First-principles data

| formula | space group | theory | remark | E_f [eV/atom] |
|---|---|---|---|---|
| CoPdMn | P-3m1 | MACE-MPA-0 (machine-learned potential) | not the ground state | 0.1 |
| hexagonal Mn4V3Ta3Ge6 | #189 | DFT-PBE | - | -0.2 |
| rhombohedral PbGe9 | #160 | DFT-PBE | - | 0.1 |
| monoclinic NiPt3CoFe3 | #10 | MACE-MPA-0 (machine-learned potential) | - | -0.1 |